Crystal; Symmetry; System; Method; Calculated energy gap [eV]
HfSnS2Se2; C2/m; nanosheet, 2 layers; DFT-LDA; 0.0